Calculated properties

| Compound | Space group | Theory | Result |
|---|---|---|---|
| Ag₂RaGeS₄(101̄4) surface | P3₁21, #152 | r2SCAN+rVV10 | surface energy 0.59 J m-2 |
| CsYZnTe3 | Cmcm | HSE06 | calculated direct band gap 2.14 eV |